Calculated properties

Task: estimate the harmonic transition-state theory on r2SCAN+rVV10//rev-vdW-DF2 result for the reaction Zn(C2H5)2* → Zn(C2H5)* + C2H5* on Ir(111) precovered with 1.9 hfac per nm² (1.61 nm² cell, hfac: hexafluoroacetylacetonate) (remark: the same calculation in rev-vdW-DF2 missed its lab check on clean surfaces' barriers; may be too fast, as any rise to the separated fragments isn't counted; further bonds break past the saddle).
Answer: log10 of the forward rate constant in s⁻¹ (200 °C) 11.8, log10 of the forward rate constant in s⁻¹ (300 °C) 11.9, log10 of the forward rate constant in s⁻¹ (400 °C) 11.9 and log10 of the reaction probability per collision from the gas (300 °C, if the layer doesn't block it) 0.0